{"formula": "C15 TiCo2", "sg": "Fd-3m", "case": "Ga substituting for Ti, 1 in 8", "xc": "PBEsol", "substitution energy [eV]": 0.6}